crystal	symmetry	theory	ΔEf [eV/atom]
Hf3Ga5	Pmmm	r2SCAN meta-GGA	-0.5